{"compound": "CsK2Au3As2", "space_group": "R-3m", "method": "OFR2", "direction-averaged hole mass mh (harmonic mean) [mₑ]": 0.550}
{"compound": "K2BiSbS2Te2", "space_group": "Pm", "system": "1 + 1 superlattice", "method": "PBEsol", "remark": "doubtful", "direction-averaged hole mass mh (harmonic mean) [mₑ]": 0.925}
{"compound": "Cs2LuScTe4", "space_group": "R-3m", "system": "1 + 1 superlattice", "method": "r2SCAN", "direction-averaged hole mass mh (harmonic mean) [mₑ]": 0.340}
{"compound": "TiGeO4", "space_group": "P2_1", "system": "4 + 4 superlattice", "method": "r2SCAN", "remark": "doubtful", "direction-averaged hole mass mh (harmonic mean) [mₑ]": 3.581}
{"compound": "post-perovskite NaZnF3", "space_group": "Cmcm", "method": "r2SCAN", "remark": "doubtful", "direction-averaged hole mass mh (harmonic mean) [mₑ]": 3.064}
{"compound": "KRbCu2C4", "space_group": "P4/mmm", "system": "2 + 2 superlattice", "method": "PBEsol", "direction-averaged hole mass mh (harmonic mean) [mₑ]": 0.995}
{"compound": "ZnGa2Se2S2", "space_group": "P-42m", "system": "2 + 2 superlattice", "method": "HSE06", "remark": "doubtful", "direction-averaged hole mass mh (harmonic mean) [mₑ]": 0.812}
{"compound": "Cs2Tl2NiPdSe4", "space_group": "Pmn2_1", "system": "2 + 2 superlattice", "method": "r2SCAN", "remark": "doubtful", "direction-averaged hole mass mh (harmonic mean) [mₑ]": 1.788}